Relaxed structures from a DFT study of HBr adsorbed on GaN(0001), with three F for every four top Ga atoms

They can include metastable forms and reference structures, such as a clean host or a free molecule. Learned potentials proposed many of the starting structures, and made any amorphous part.

A slab (BrF9Ga48H10N48), relaxed in r2SCAN+rVV10 with the first 57 atoms held:
116
Lattice="11.0056 0 0 -5.5028 9.5311 0 0 0 28" pbc="T T F"
H 1.827 0.012 5
H -0.903 1.589 5
H 1.827 3.165 5
H 7.33 3.189 5
H 4.599 4.766 5
H 7.33 6.342 5
H 1.827 6.366 5
H -0.903 7.943 5
H 1.827 9.519 5
N 7.339 0.003 6.02
N 4.586 1.589 5.953
N 10.085 1.589 6.02
N 1.836 3.18 6.02
N 7.339 3.174 6.02
N -0.917 4.766 5.953
N 4.582 4.766 6.02
N -3.667 6.357 6.02
N 1.836 6.351 6.02
N -0.921 7.943 6.02
N 4.586 7.943 5.953
N -3.667 9.528 6.02
Ga 3.708 0.068 6.603
Ga 0.917 1.589 6.64
Ga 6.341 1.589 6.603
Ga 3.708 3.109 6.603
Ga -1.795 3.245 6.603
Ga 0.839 4.766 6.603
Ga 6.42 4.766 6.64
Ga -1.795 6.286 6.603
Ga 3.708 6.422 6.603
Ga 0.917 7.943 6.64
Ga 6.341 7.943 6.603
Ga 3.708 9.463 6.603
N 3.668 0 8.559
N 9.171 0 8.559
N 0.917 1.589 8.559
N 6.42 1.589 8.559
N -1.834 3.177 8.559
N 3.668 3.177 8.559
N 0.917 4.766 8.559
N 6.42 4.766 8.559
N -1.834 6.354 8.559
N 3.668 6.354 8.559
N -4.586 7.943 8.559
N 0.917 7.943 8.559
Ga 1.834 0 9.197
Ga 7.337 0 9.197
Ga -0.917 1.589 9.197
Ga 4.586 1.589 9.197
Ga 1.834 3.177 9.197
Ga 7.337 3.177 9.197
Ga -0.917 4.766 9.197
Ga 4.586 4.766 9.197
Ga -3.668 6.354 9.197
Ga 1.834 6.354 9.197
Ga -0.917 7.943 9.197
Ga 4.586 7.943 9.197
N 4.601 1.606 11.139
N 1.806 3.155 11.137
N -0.912 4.742 11.128
N 4.563 4.76 11.121
N 1.84 6.363 11.148
N 7.322 6.376 11.103
N -0.885 7.93 11.104
N -3.655 9.527 11.143
N 7.314 0.011 11.174
N -0.917 1.589 11.171
N 7.353 3.176 11.152
N 4.59 7.948 11.171
Ga 6.412 4.78 11.703
Ga -1.834 6.348 11.688
Ga -1.794 9.517 11.735
Ga 9.15 0.009 11.808
Ga 0.92 1.559 11.84
Ga 6.415 1.617 11.85
Ga -1.826 3.184 11.85
Ga 3.633 3.171 11.766
Ga 0.92 4.766 11.786
Ga 3.668 6.345 11.797
Ga 0.916 7.935 11.84
Ga -4.568 7.953 11.811
N 6.381 4.845 13.586
N -1.861 6.333 13.562
N -1.692 9.487 13.626
N 3.589 3.18 13.702
N 0.924 4.766 13.71
N 0.939 1.493 13.799
N 3.689 6.328 13.777
N 0.908 7.919 13.807
N -4.549 7.956 13.816
N 3.63 9.526 13.764
N 6.404 1.683 13.861
N -1.828 3.207 13.857
Ga 4.612 4.685 14.282
Ga -3.601 6.32 14.301
Ga 4.598 7.956 14.252
Ga 7.294 0.023 14.426
Ga -0.905 1.573 14.444
Ga 4.507 1.612 14.355
Ga 1.777 3.141 14.407
Ga 7.285 3.369 14.413
Ga -0.899 4.864 14.359
Ga 1.82 6.321 14.441
Ga -0.97 7.819 14.376
Ga -3.442 9.508 14.423
F -2.563 8.048 15.624
F 3.175 1.289 15.705
F 5.377 3.702 15.714
F 7.89 4.955 15.652
F -0.469 6.195 15.684
F 1.182 3.346 16.064
F 9.929 1.365 16.181
F 4.672 7.831 16.205
F 1.515 9.502 16.17
H 3.852 7.277 16.552
Br 2.419 6.148 16.765

A slab (BrF9Ga48H10N48), relaxed in r2SCAN+rVV10 with the first 57 atoms held:
116
Lattice="11.0056 0 0 -5.5028 9.5311 0 0 0 28" pbc="T T F"
H 1.827 0.012 5
H -0.903 1.589 5
H 1.827 3.165 5
H 7.33 3.189 5
H 4.599 4.766 5
H 7.33 6.342 5
H 1.827 6.366 5
H -0.903 7.943 5
H 1.827 9.519 5
N 7.339 0.003 6.02
N 4.586 1.589 5.953
N 10.085 1.589 6.02
N 1.836 3.18 6.02
N 7.339 3.174 6.02
N -0.917 4.766 5.953
N 4.582 4.766 6.02
N -3.667 6.357 6.02
N 1.836 6.351 6.02
N -0.921 7.943 6.02
N 4.586 7.943 5.953
N -3.667 9.528 6.02
Ga 3.708 0.068 6.603
Ga 0.917 1.589 6.64
Ga 6.341 1.589 6.603
Ga 3.708 3.109 6.603
Ga -1.795 3.245 6.603
Ga 0.839 4.766 6.603
Ga 6.42 4.766 6.64
Ga -1.795 6.286 6.603
Ga 3.708 6.422 6.603
Ga 0.917 7.943 6.64
Ga 6.341 7.943 6.603
Ga 3.708 9.463 6.603
N 3.668 0 8.559
N 9.171 0 8.559
N 0.917 1.589 8.559
N 6.42 1.589 8.559
N -1.834 3.177 8.559
N 3.668 3.177 8.559
N 0.917 4.766 8.559
N 6.42 4.766 8.559
N -1.834 6.354 8.559
N 3.668 6.354 8.559
N -4.586 7.943 8.559
N 0.917 7.943 8.559
Ga 1.834 0 9.197
Ga 7.337 0 9.197
Ga -0.917 1.589 9.197
Ga 4.586 1.589 9.197
Ga 1.834 3.177 9.197
Ga 7.337 3.177 9.197
Ga -0.917 4.766 9.197
Ga 4.586 4.766 9.197
Ga -3.668 6.354 9.197
Ga 1.834 6.354 9.197
Ga -0.917 7.943 9.197
Ga 4.586 7.943 9.197
N 1.848 0.022 11.144
N 4.582 1.588 11.132
N 1.839 3.166 11.13
N 4.606 4.787 11.102
N 1.802 6.335 11.127
N -3.656 6.352 11.136
N 4.601 7.964 11.12
N 10.083 1.594 11.167
N 7.313 3.173 11.153
N -0.938 4.749 11.156
N -0.911 7.957 11.161
N 1.847 9.503 11.158
Ga 3.69 3.205 11.74
Ga 3.661 6.369 11.685
Ga 3.675 0.02 11.839
Ga 0.918 1.595 11.826
Ga 6.405 1.557 11.78
Ga 9.135 3.167 11.831
Ga 0.9 4.725 11.78
Ga 6.413 4.781 11.791
Ga -1.822 6.361 11.797
Ga 0.918 7.921 11.822
Ga -4.564 7.958 11.754
Ga 3.684 9.524 11.826
N 3.743 3.3 13.635
N 3.633 6.41 13.567
N 6.39 1.5 13.712
N 0.88 4.671 13.734
N -1.821 6.369 13.747
N -4.536 7.972 13.679
N 3.701 0.05 13.808
N 0.921 1.622 13.774
N 9.057 3.157 13.81
N 6.398 4.82 13.758
N 0.938 7.859 13.806
N 3.716 9.488 13.806
Ga 7.163 3.143 14.317
Ga 1.874 6.214 14.253
Ga -3.666 6.394 14.292
Ga 4.659 7.861 14.282
Ga 1.85 0.05 14.441
Ga -0.92 1.595 14.437
Ga 4.55 1.738 14.427
Ga 1.969 3.154 14.374
Ga -0.955 4.732 14.382
Ga 4.534 4.915 14.404
Ga -0.904 7.96 14.421
Ga 1.856 9.485 14.388
F 2.765 5.011 15.603
F 5.072 6.527 15.647
F 2.959 2.044 15.69
F 5.702 3.04 15.668
F 7.291 0 16.146
F -0.85 4.789 16.139
F -4.018 9.127 16.107
F -0.916 1.664 16.185
F -3.347 6.261 16.23
H -2.556 6.807 16.551
Br -0.99 7.947 16.771

A slab (BrF9Ga48H10N48), relaxed in r2SCAN+rVV10 with the first 57 atoms held:
116
Lattice="11.0056 0 0 -5.5028 9.5311 0 0 0 28" pbc="T T F"
H 1.827 0.012 5
H -0.903 1.589 5
H 1.827 3.165 5
H 7.33 3.189 5
H 4.599 4.766 5
H 7.33 6.342 5
H 1.827 6.366 5
H -0.903 7.943 5
H 1.827 9.519 5
N 7.339 0.003 6.02
N 4.586 1.589 5.953
N 10.085 1.589 6.02
N 1.836 3.18 6.02
N 7.339 3.174 6.02
N -0.917 4.766 5.953
N 4.582 4.766 6.02
N -3.667 6.357 6.02
N 1.836 6.351 6.02
N -0.921 7.943 6.02
N 4.586 7.943 5.953
N -3.667 9.528 6.02
Ga 3.708 0.068 6.603
Ga 0.917 1.589 6.64
Ga 6.341 1.589 6.603
Ga 3.708 3.109 6.603
Ga -1.795 3.245 6.603
Ga 0.839 4.766 6.603
Ga 6.42 4.766 6.64
Ga -1.795 6.286 6.603
Ga 3.708 6.422 6.603
Ga 0.917 7.943 6.64
Ga 6.341 7.943 6.603
Ga 3.708 9.463 6.603
N 3.668 0 8.559
N 9.171 0 8.559
N 0.917 1.589 8.559
N 6.42 1.589 8.559
N -1.834 3.177 8.559
N 3.668 3.177 8.559
N 0.917 4.766 8.559
N 6.42 4.766 8.559
N -1.834 6.354 8.559
N 3.668 6.354 8.559
N -4.586 7.943 8.559
N 0.917 7.943 8.559
Ga 1.834 0 9.197
Ga 7.337 0 9.197
Ga -0.917 1.589 9.197
Ga 4.586 1.589 9.197
Ga 1.834 3.177 9.197
Ga 7.337 3.177 9.197
Ga -0.917 4.766 9.197
Ga 4.586 4.766 9.197
Ga -3.668 6.354 9.197
Ga 1.834 6.354 9.197
Ga -0.917 7.943 9.197
Ga 4.586 7.943 9.197
N 1.83 0.004 11.149
N 4.593 1.571 11.12
N 1.835 3.151 11.099
N -0.939 4.76 11.144
N 4.588 4.792 11.107
N 1.831 6.346 11.145
N -3.656 6.372 11.127
N -0.886 7.946 11.148
N -0.924 1.614 11.172
N 7.326 3.169 11.155
N 4.578 7.949 11.157
N 1.838 9.515 11.169
Ga 3.679 3.182 11.688
Ga 0.916 4.729 11.731
Ga 6.417 4.789 11.737
Ga 9.18 0.014 11.828
Ga 0.918 1.599 11.812
Ga 6.405 1.568 11.801
Ga 9.146 3.196 11.847
Ga -1.821 6.373 11.785
Ga 3.66 6.354 11.81
Ga 6.414 7.943 11.794
Ga -1.826 9.523 11.783
Ga 0.936 7.92 11.857
N 3.711 3.199 13.563
N 0.905 4.622 13.621
N 6.402 4.84 13.646
N -1.812 6.395 13.723
N -4.585 7.952 13.749
N -1.817 9.516 13.729
N 9.198 0.035 13.782
N 0.933 1.609 13.771
N 6.369 1.553 13.766
N 3.652 6.333 13.771
N 9.078 3.24 13.878
N 0.97 7.868 13.853
Ga 1.845 0.017 14.29
Ga 7.157 3.22 14.322
Ga 4.583 4.712 14.315
Ga -0.869 4.829 14.344
Ga -3.651 6.364 14.336
Ga -0.918 1.638 14.44
Ga 4.501 1.645 14.354
Ga 1.973 3.159 14.379
Ga 1.793 6.138 14.412
Ga -0.884 7.939 14.443
Ga 4.573 7.936 14.391
Ga 1.858 9.52 14.421
F 5.577 3.422 15.612
F 2.63 4.667 15.611
F 3.076 1.908 15.664
F 0.049 5.736 15.737
F -0.583 2.034 16.131
F 7.533 5.965 16.054
F 4.552 7.745 16.139
F 7.429 0.308 16.152
F -3.784 9.204 16.22
H -2.864 8.978 16.581
Br -1.013 8.491 16.755

A slab (BrF9Ga48H10N48), relaxed in r2SCAN+rVV10 with the first 57 atoms held:
116
Lattice="11.0056 0 0 -5.5028 9.5311 0 0 0 28" pbc="T T F"
H 1.827 0.012 5
H -0.903 1.589 5
H 1.827 3.165 5
H 7.33 3.189 5
H 4.599 4.766 5
H 7.33 6.342 5
H 1.827 6.366 5
H -0.903 7.943 5
H 1.827 9.519 5
N 7.339 0.003 6.02
N 4.586 1.589 5.953
N 10.085 1.589 6.02
N 1.836 3.18 6.02
N 7.339 3.174 6.02
N -0.917 4.766 5.953
N 4.582 4.766 6.02
N -3.667 6.357 6.02
N 1.836 6.351 6.02
N -0.921 7.943 6.02
N 4.586 7.943 5.953
N -3.667 9.528 6.02
Ga 3.708 0.068 6.603
Ga 0.917 1.589 6.64
Ga 6.341 1.589 6.603
Ga 3.708 3.109 6.603
Ga -1.795 3.245 6.603
Ga 0.839 4.766 6.603
Ga 6.42 4.766 6.64
Ga -1.795 6.286 6.603
Ga 3.708 6.422 6.603
Ga 0.917 7.943 6.64
Ga 6.341 7.943 6.603
Ga 3.708 9.463 6.603
N 3.668 0 8.559
N 9.171 0 8.559
N 0.917 1.589 8.559
N 6.42 1.589 8.559
N -1.834 3.177 8.559
N 3.668 3.177 8.559
N 0.917 4.766 8.559
N 6.42 4.766 8.559
N -1.834 6.354 8.559
N 3.668 6.354 8.559
N -4.586 7.943 8.559
N 0.917 7.943 8.559
Ga 1.834 0 9.197
Ga 7.337 0 9.197
Ga -0.917 1.589 9.197
Ga 4.586 1.589 9.197
Ga 1.834 3.177 9.197
Ga 7.337 3.177 9.197
Ga -0.917 4.766 9.197
Ga 4.586 4.766 9.197
Ga -3.668 6.354 9.197
Ga 1.834 6.354 9.197
Ga -0.917 7.943 9.197
Ga 4.586 7.943 9.197
N 4.601 1.602 11.142
N 1.81 3.143 11.12
N -0.934 4.739 11.112
N 4.559 4.763 11.114
N 1.845 6.371 11.126
N 7.327 6.368 11.121
N -0.892 7.921 11.122
N 1.848 0.002 11.156
N 7.326 0.009 11.188
N -0.911 1.597 11.173
N 7.336 3.182 11.161
N 4.606 7.955 11.159
Ga 0.909 4.761 11.703
Ga 6.39 4.785 11.741
Ga -1.833 6.33 11.735
Ga -1.795 9.517 11.75
Ga 9.184 0.008 11.806
Ga 6.411 1.619 11.839
Ga 3.632 3.177 11.761
Ga 3.679 6.359 11.783
Ga 0.917 7.924 11.822
Ga -4.562 7.951 11.83
Ga 0.92 1.568 11.858
Ga -1.839 3.184 11.851
N 0.909 4.771 13.573
N 6.317 4.845 13.636
N -1.836 6.279 13.63
N -1.682 9.487 13.649
N 3.567 3.173 13.681
N 3.694 6.369 13.72
N 9.176 0.01 13.771
N 9.139 3.199 13.836
N 0.934 7.904 13.825
N -4.519 7.954 13.826
N 0.936 1.521 13.85
N 6.402 1.648 13.89
Ga 7.326 0.001 14.261
Ga 1.857 6.232 14.336
Ga -3.607 6.295 14.315
Ga 4.482 1.639 14.355
Ga 1.745 3.238 14.406
Ga 7.253 3.376 14.428
Ga 4.503 4.703 14.372
Ga -0.824 4.785 14.428
Ga -0.961 7.796 14.39
Ga 4.619 7.935 14.362
Ga -3.444 9.504 14.418
Ga -0.92 1.613 14.459
F 2.66 4.934 15.628
F -0.185 6.249 15.646
F 3.104 1.359 15.714
F 0.315 3.509 15.701
F 5.381 3.539 15.686
F 7.884 4.918 15.686
F -2.465 8.061 15.671
F 4.567 7.767 16.13
F 1.817 9.33 16.229
H 8.16 0.306 16.591
Br 9.589 1.431 16.829

A slab (BrF9Ga48H10N48), relaxed in r2SCAN+rVV10 with the first 57 atoms held:
116
Lattice="11.0056 0 0 -5.5028 9.5311 0 0 0 28" pbc="T T F"
H 1.827 0.012 5
H -0.903 1.589 5
H 1.827 3.165 5
H 7.33 3.189 5
H 4.599 4.766 5
H 7.33 6.342 5
H 1.827 6.366 5
H -0.903 7.943 5
H 1.827 9.519 5
N 7.339 0.003 6.02
N 4.586 1.589 5.953
N 10.085 1.589 6.02
N 1.836 3.18 6.02
N 7.339 3.174 6.02
N -0.917 4.766 5.953
N 4.582 4.766 6.02
N -3.667 6.357 6.02
N 1.836 6.351 6.02
N -0.921 7.943 6.02
N 4.586 7.943 5.953
N -3.667 9.528 6.02
Ga 3.708 0.068 6.603
Ga 0.917 1.589 6.64
Ga 6.341 1.589 6.603
Ga 3.708 3.109 6.603
Ga -1.795 3.245 6.603
Ga 0.839 4.766 6.603
Ga 6.42 4.766 6.64
Ga -1.795 6.286 6.603
Ga 3.708 6.422 6.603
Ga 0.917 7.943 6.64
Ga 6.341 7.943 6.603
Ga 3.708 9.463 6.603
N 3.668 0 8.559
N 9.171 0 8.559
N 0.917 1.589 8.559
N 6.42 1.589 8.559
N -1.834 3.177 8.559
N 3.668 3.177 8.559
N 0.917 4.766 8.559
N 6.42 4.766 8.559
N -1.834 6.354 8.559
N 3.668 6.354 8.559
N -4.586 7.943 8.559
N 0.917 7.943 8.559
Ga 1.834 0 9.197
Ga 7.337 0 9.197
Ga -0.917 1.589 9.197
Ga 4.586 1.589 9.197
Ga 1.834 3.177 9.197
Ga 7.337 3.177 9.197
Ga -0.917 4.766 9.197
Ga 4.586 4.766 9.197
Ga -3.668 6.354 9.197
Ga 1.834 6.354 9.197
Ga -0.917 7.943 9.197
Ga 4.586 7.943 9.197
N 1.863 0.015 11.116
N 4.58 1.593 11.144
N 10.077 1.572 11.115
N 1.826 3.2 11.131
N 7.312 3.178 11.107
N 4.573 4.794 11.134
N -3.648 6.333 11.128
N 4.6 7.942 11.147
N 1.852 9.508 11.146
N -0.916 4.76 11.162
N 1.825 6.35 11.181
N -0.929 7.947 11.181
Ga 0.912 1.594 11.714
Ga 9.14 3.156 11.742
Ga -4.545 7.946 11.725
Ga 3.671 0.023 11.844
Ga 6.429 1.577 11.759
Ga 3.664 3.197 11.76
Ga 6.407 4.761 11.76
Ga -1.833 6.337 11.841
Ga 3.668 6.381 11.825
Ga 0.908 7.946 11.826
Ga 3.69 9.52 11.822
Ga 0.902 4.758 11.856
N 0.899 1.606 13.601
N 9.063 3.078 13.638
N -4.436 7.961 13.615
N 6.44 1.551 13.664
N 3.654 3.248 13.688
N 6.372 4.758 13.688
N -1.839 6.302 13.828
N 3.681 6.426 13.817
N 0.897 7.953 13.787
N 3.739 9.502 13.807
N 3.672 0.078 13.858
N 0.877 4.737 13.876
Ga -0.87 1.624 14.323
Ga 4.579 4.8 14.327
Ga 7.287 6.312 14.35
Ga 7.372 0.011 14.361
Ga 1.782 0.089 14.352
Ga 4.636 1.723 14.364
Ga 1.83 3.092 14.363
Ga 7.251 3.188 14.395
Ga -1.06 4.579 14.446
Ga 1.809 6.374 14.409
Ga -0.949 7.947 14.418
Ga 4.818 7.97 14.403
F 2.476 1.993 15.74
F 5.634 2.824 15.671
F -0.365 2.953 15.674
F 8.24 4.462 15.662
F 5.878 6.623 15.681
F -5.175 9.406 15.653
F 7.498 0.352 16.097
F -1.158 7.913 16.175
F 4.056 4.684 16.254
H 3.35 5.33 16.57
Br 1.839 6.476 16.788

A slab (BrF9Ga48H10N48), relaxed in r2SCAN+rVV10 with the first 57 atoms held:
116
Lattice="11.0056 0 0 -5.5028 9.5311 0 0 0 28" pbc="T T F"
H 1.827 0.012 5
H -0.903 1.589 5
H 1.827 3.165 5
H 7.33 3.189 5
H 4.599 4.766 5
H 7.33 6.342 5
H 1.827 6.366 5
H -0.903 7.943 5
H 1.827 9.519 5
N 7.339 0.003 6.02
N 4.586 1.589 5.953
N 10.085 1.589 6.02
N 1.836 3.18 6.02
N 7.339 3.174 6.02
N -0.917 4.766 5.953
N 4.582 4.766 6.02
N -3.667 6.357 6.02
N 1.836 6.351 6.02
N -0.921 7.943 6.02
N 4.586 7.943 5.953
N -3.667 9.528 6.02
Ga 3.708 0.068 6.603
Ga 0.917 1.589 6.64
Ga 6.341 1.589 6.603
Ga 3.708 3.109 6.603
Ga -1.795 3.245 6.603
Ga 0.839 4.766 6.603
Ga 6.42 4.766 6.64
Ga -1.795 6.286 6.603
Ga 3.708 6.422 6.603
Ga 0.917 7.943 6.64
Ga 6.341 7.943 6.603
Ga 3.708 9.463 6.603
N 3.668 0 8.559
N 9.171 0 8.559
N 0.917 1.589 8.559
N 6.42 1.589 8.559
N -1.834 3.177 8.559
N 3.668 3.177 8.559
N 0.917 4.766 8.559
N 6.42 4.766 8.559
N -1.834 6.354 8.559
N 3.668 6.354 8.559
N -4.586 7.943 8.559
N 0.917 7.943 8.559
Ga 1.834 0 9.197
Ga 7.337 0 9.197
Ga -0.917 1.589 9.197
Ga 4.586 1.589 9.197
Ga 1.834 3.177 9.197
Ga 7.337 3.177 9.197
Ga -0.917 4.766 9.197
Ga 4.586 4.766 9.197
Ga -3.668 6.354 9.197
Ga 1.834 6.354 9.197
Ga -0.917 7.943 9.197
Ga 4.586 7.943 9.197
N 1.848 0.005 11.14
N 4.615 1.598 11.107
N 1.819 3.153 11.097
N -0.942 4.763 11.119
N 4.595 4.785 11.128
N 1.844 6.359 11.146
N 7.311 6.372 11.147
N -0.896 7.926 11.134
N 10.092 1.58 11.162
N 7.34 3.179 11.158
N 4.581 7.948 11.176
N 1.816 9.522 11.181
Ga 3.707 0.011 11.735
Ga 3.664 3.177 11.684
Ga 0.907 4.748 11.697
Ga -1.853 6.355 11.75
Ga 9.156 0.002 11.835
Ga 0.928 1.58 11.814
Ga 6.417 1.599 11.838
Ga -1.829 3.175 11.812
Ga 6.419 4.767 11.8
Ga 3.67 6.349 11.832
Ga -4.588 7.979 11.825
Ga 0.916 7.918 11.854
N 3.811 0.033 13.625
N 3.637 3.188 13.558
N 0.872 4.684 13.582
N -1.891 6.346 13.688
N 9.137 0.01 13.798
N 0.966 1.572 13.773
N 6.407 1.628 13.817
N -1.817 3.193 13.774
N 6.415 4.796 13.755
N 3.658 6.322 13.815
N -4.567 8.037 13.814
N 0.905 7.853 13.858
Ga 1.886 3.2 14.291
Ga 4.554 4.669 14.35
Ga -0.893 4.818 14.296
Ga -3.698 6.413 14.292
Ga 2.054 0.056 14.412
Ga -0.883 1.584 14.396
Ga 4.527 1.704 14.372
Ga 7.34 3.21 14.446
Ga 1.777 6.161 14.398
Ga -0.983 7.917 14.362
Ga 4.568 7.956 14.425
Ga 1.791 9.517 14.434
F 2.966 1.476 15.624
F 2.405 4.606 15.627
F 5.008 3.412 15.704
F -0.148 5.847 15.705
F -2.316 8.217 15.704
F -0.606 1.652 16.139
F 6.94 0.014 16.165
F 6.989 6.215 16.224
F 4.537 7.79 16.176
H 7.274 5.289 16.559
Br 7.939 3.546 16.747

A slab (BrF9Ga48H10N48), relaxed in r2SCAN+rVV10 with the first 57 atoms held:
116
Lattice="11.0056 0 0 -5.5028 9.5311 0 0 0 28" pbc="T T F"
H 1.827 0.012 5
H -0.903 1.589 5
H 1.827 3.165 5
H 7.33 3.189 5
H 4.599 4.766 5
H 7.33 6.342 5
H 1.827 6.366 5
H -0.903 7.943 5
H 1.827 9.519 5
N 7.339 0.003 6.02
N 4.586 1.589 5.953
N 10.085 1.589 6.02
N 1.836 3.18 6.02
N 7.339 3.174 6.02
N -0.917 4.766 5.953
N 4.582 4.766 6.02
N -3.667 6.357 6.02
N 1.836 6.351 6.02
N -0.921 7.943 6.02
N 4.586 7.943 5.953
N -3.667 9.528 6.02
Ga 3.708 0.068 6.603
Ga 0.917 1.589 6.64
Ga 6.341 1.589 6.603
Ga 3.708 3.109 6.603
Ga -1.795 3.245 6.603
Ga 0.839 4.766 6.603
Ga 6.42 4.766 6.64
Ga -1.795 6.286 6.603
Ga 3.708 6.422 6.603
Ga 0.917 7.943 6.64
Ga 6.341 7.943 6.603
Ga 3.708 9.463 6.603
N 3.668 0 8.559
N 9.171 0 8.559
N 0.917 1.589 8.559
N 6.42 1.589 8.559
N -1.834 3.177 8.559
N 3.668 3.177 8.559
N 0.917 4.766 8.559
N 6.42 4.766 8.559
N -1.834 6.354 8.559
N 3.668 6.354 8.559
N -4.586 7.943 8.559
N 0.917 7.943 8.559
Ga 1.834 0 9.197
Ga 7.337 0 9.197
Ga -0.917 1.589 9.197
Ga 4.586 1.589 9.197
Ga 1.834 3.177 9.197
Ga 7.337 3.177 9.197
Ga -0.917 4.766 9.197
Ga 4.586 4.766 9.197
Ga -3.668 6.354 9.197
Ga 1.834 6.354 9.197
Ga -0.917 7.943 9.197
Ga 4.586 7.943 9.197
N 1.846 0.023 11.107
N 4.585 1.595 11.144
N 10.097 1.56 11.128
N 1.816 3.202 11.134
N 7.31 3.16 11.116
N -0.924 4.753 11.147
N 4.57 4.784 11.131
N -3.648 6.356 11.115
N -0.906 7.916 11.147
N 7.34 0.012 11.181
N 1.843 6.36 11.181
N 4.591 7.939 11.162
Ga 9.149 3.143 11.725
Ga 6.418 4.773 11.713
Ga -4.551 7.959 11.742
Ga 0.927 1.598 11.76
Ga 6.399 1.598 11.845
Ga 3.654 3.191 11.76
Ga 0.895 4.779 11.826
Ga -1.835 6.33 11.823
Ga 0.919 7.952 11.826
Ga -1.828 9.518 11.759
Ga 3.683 9.521 11.841
Ga 3.684 6.364 11.856
N 9.081 3.057 13.615
N 6.414 4.791 13.601
N -4.445 7.987 13.637
N 0.948 1.627 13.689
N 3.615 3.225 13.689
N -1.812 9.494 13.664
N 0.849 4.792 13.817
N -1.844 6.278 13.807
N 0.919 7.965 13.788
N 3.717 9.509 13.828
N 6.351 1.625 13.858
N 3.714 6.375 13.875
Ga -0.855 1.611 14.35
Ga 1.808 3.201 14.327
Ga 7.283 6.332 14.323
Ga 7.35 0.03 14.419
Ga 1.868 0.08 14.395
Ga 4.444 1.612 14.363
Ga 7.286 3.267 14.353
Ga -1.057 4.578 14.404
Ga 4.662 4.727 14.363
Ga 1.83 6.386 14.408
Ga -0.943 7.918 14.361
Ga 4.819 7.973 14.445
F 2.992 1.297 15.671
F -0.421 2.989 15.681
F 5.294 3.619 15.74
F 8.198 4.42 15.653
F 5.879 6.559 15.674
F -5.231 9.393 15.662
F -1.296 7.976 16.098
F 7.484 0.194 16.176
F 2.171 3.593 16.254
H 1.97 4.53 16.568
Br 1.738 6.41 16.788

A slab (BrF9Ga48H10N48), relaxed in r2SCAN+rVV10 with the first 57 atoms held:
116
Lattice="11.0056 0 0 -5.5028 9.5311 0 0 0 28" pbc="T T F"
H 1.827 0.012 5
H -0.903 1.589 5
H 1.827 3.165 5
H 7.33 3.189 5
H 4.599 4.766 5
H 7.33 6.342 5
H 1.827 6.366 5
H -0.903 7.943 5
H 1.827 9.519 5
N 7.339 0.003 6.02
N 4.586 1.589 5.953
N 10.085 1.589 6.02
N 1.836 3.18 6.02
N 7.339 3.174 6.02
N -0.917 4.766 5.953
N 4.582 4.766 6.02
N -3.667 6.357 6.02
N 1.836 6.351 6.02
N -0.921 7.943 6.02
N 4.586 7.943 5.953
N -3.667 9.528 6.02
Ga 3.708 0.068 6.603
Ga 0.917 1.589 6.64
Ga 6.341 1.589 6.603
Ga 3.708 3.109 6.603
Ga -1.795 3.245 6.603
Ga 0.839 4.766 6.603
Ga 6.42 4.766 6.64
Ga -1.795 6.286 6.603
Ga 3.708 6.422 6.603
Ga 0.917 7.943 6.64
Ga 6.341 7.943 6.603
Ga 3.708 9.463 6.603
N 3.668 0 8.559
N 9.171 0 8.559
N 0.917 1.589 8.559
N 6.42 1.589 8.559
N -1.834 3.177 8.559
N 3.668 3.177 8.559
N 0.917 4.766 8.559
N 6.42 4.766 8.559
N -1.834 6.354 8.559
N 3.668 6.354 8.559
N -4.586 7.943 8.559
N 0.917 7.943 8.559
Ga 1.834 0 9.197
Ga 7.337 0 9.197
Ga -0.917 1.589 9.197
Ga 4.586 1.589 9.197
Ga 1.834 3.177 9.197
Ga 7.337 3.177 9.197
Ga -0.917 4.766 9.197
Ga 4.586 4.766 9.197
Ga -3.668 6.354 9.197
Ga 1.834 6.354 9.197
Ga -0.917 7.943 9.197
Ga 4.586 7.943 9.197
N 1.823 0.008 11.142
N 4.594 1.57 11.123
N 1.835 3.146 11.103
N -0.94 4.764 11.144
N 4.586 4.791 11.108
N 1.835 6.34 11.143
N -3.654 6.375 11.123
N -0.888 7.951 11.144
N -0.917 1.617 11.176
N 7.327 3.161 11.155
N 4.576 7.945 11.166
N 1.836 9.52 11.165
Ga 3.68 3.178 11.69
Ga 0.916 4.724 11.729
Ga 6.421 4.787 11.72
Ga 9.175 0.023 11.81
Ga 0.925 1.593 11.839
Ga 6.402 1.566 11.818
Ga 9.147 3.198 11.846
Ga 3.657 6.346 11.812
Ga -1.82 6.38 11.785
Ga 0.939 7.919 11.843
Ga -4.581 7.951 11.789
Ga -1.842 9.526 11.79
N 3.72 3.196 13.565
N 0.903 4.621 13.618
N 6.411 4.836 13.616
N -1.815 6.408 13.729
N -4.587 7.95 13.745
N -1.852 9.518 13.714
N 9.193 0.038 13.77
N 6.372 1.548 13.804
N 0.939 1.605 13.802
N 3.655 6.327 13.815
N 0.985 7.861 13.805
N 9.082 3.246 13.877
Ga 7.163 3.23 14.329
Ga 4.612 4.691 14.311
Ga -0.87 4.844 14.329
Ga -3.648 6.357 14.321
Ga 4.572 7.945 14.258
Ga 1.851 0.009 14.441
Ga -0.914 1.644 14.438
Ga 4.487 1.609 14.357
Ga 1.984 3.164 14.381
Ga 1.759 6.143 14.424
Ga -0.869 7.963 14.423
Ga 1.839 9.496 14.438
F 5.602 3.499 15.628
F 2.581 4.665 15.624
F 3.142 1.948 15.688
F 0.052 5.824 15.703
F 7.431 5.876 16.031
F -0.732 8.62 16.062
F 7.599 0.106 16.17
F -0.742 1.951 16.168
F 4.66 7.799 16.193
H 5.544 8.276 16.546
Br -3.886 9.132 16.781
